Calculated properties

Sc4AsSe3 (space group No. 139) by r2SCAN (remark: 100% if the elements aren't told apart) → Wulff area fraction of the main facet family 66 %
MnBO3 (space group No. 15) by r2SCAN → G 75 GPa, Young's modulus E 196 GPa
AsIO5 (space group No. 9), chromium incorporated on the arsenic sublattice by r2SCAN, against HSE06's band edges → donor ionisation energy (E_C − E_D) 1.78 eV, acceptor CTL w.r.t. VBM 2.14 eV, deepest defect level measured from the nearest band edge 1.78 eV
Mn3Pt12In (space group Im-3m) by r2SCAN → maximum local moment m_max 4.09 Bohr magnetons, μ_0M_s 0.67 T, abs((N_↑ − N_↓)/(N_↑ + N_↓)) at E_F 15 %, energy by which FM order is favored over the best competing order 41 meV per magnetic atom